DFT results

Sb2O5 (antimony pentoxide) [Pbam] / SevenNet-0 (machine-learned potential) / relative energy vs. the C2/c polymorph 63.66 meV per atom